Calculated properties

When monoclinic PbFeF7 [P2_1] is calculated with r2SCAN+U, the volume is 13.0 Å³ per atom.

We ran DFT (r2SCAN) on tetragonal Sr2Ta3O9 [P4/mmm] and found that its volume is 13.5 Å³ per atom.

When infinite-layer barium cuprate is calculated with DFT (r2SCAN), the density is 6.41 g/cm³, the energy above competing phases is 66 meV/atom, the cohesive energy is 4.70 eV/atom and the states at Fermi level is 0.09 per eV per atom.

We ran DFT (r2SCAN) on tetragonal K2V2As2O [I4/mmm] (remark: the magnetic order is undecided) and found that its largest atomic moment is 1.51 μB, its magnetisation is 0.32 T, its size of the spin polarisation at Fermi level is 80 % and its lead of parallel spins over the best other order is 0.6 meV per magnetic atom.

We ran hybrid DFT (HSE06) on tetragonal TlPbLaSe6 [I422] and found that its calculated band gap is 1.17 eV.

When monoclinic cobalt manganite (CoMn2O4) [Cm] is calculated with r2SCAN+U, the calculated least direct gap is 0.64 eV.

When LiB3O5 [Cmc21] is calculated with hybrid DFT (HSE06), the calculated band gap is 9.05 eV. Experiment gives LiB3O5 (Pna21) a band gap of 7.75 eV (298 K, direct).

We ran DFT (PBE) on orthorhombic LaNi2Zn [Pnma] and found that its shear modulus is 21.8 GPa and its Young's modulus is 60 GPa.

When tetragonal BaRh2SnSb [I4mm] is calculated with DFT (r2SCAN), the largest atomic moment is 0.27 μB, the magnetisation is 0.06 T, the size of the spin polarisation at Fermi level is 24 % and the lead of parallel spins over the best other order is 0.0 meV per magnetic atom.

We ran r2SCAN+U on rhombohedral K2Ba2V3F12 [R-3] and found that its volume is 15.6 Å³ per atom.

We ran DFT (PBE) on orthorhombic trihafnium tetranitride (Hf3N4) [Cmc2_1] and found that its formation energy is -1.40 eV per atom.

When MgCoNi [Amm2] is calculated with DFT (r2SCAN), the volume is 13.0 Å³ per atom.